Computed values

With CCSD(T)//ωB97X-D3(BJ), we obtain for the dissociative attachment of a free electron to NbCl5(PH3) (gas phase, products NbCl4(PH3)⁻ and Cl) (remark: not checked against measurements; a large triples correction) a thermochemical threshold at 0 K of 0.39 eV. With CCSD(T)//ωB97X-D3(BJ), we obtain for the gas-phase ion-pair formation e⁻ + SnMe2(NMe2) → SnMe(NMe2)⁺ + CH3⁻ + e⁻ (remark: not checked against measurements) a thermochemical threshold at 0 K of 8.74 eV. Calculations on the reaction CoCl2(thf)(g) + e⁻ → CoCl(thf)(g) + Cl⁻(g) (thf: tetrahydrofuran) with r2SCAN-D4//ωB97X-D3(BJ) (remark: not checked against measurements) yield a thermochemical threshold at 0 K of 0.26 eV. With CCSD(T)//ωB97X-D3(BJ), we obtain for the gas-phase dissociative ionization e⁻ + Co(NH2)(chd) → Co(chd)⁺ + NH2 + 2 e⁻ (chd: 1,3-cyclohexadiene) (remark: not checked against measurements; a ground state's spin is unsure; spin-contaminated) a thermochemical threshold at 0 K of 9.40 eV.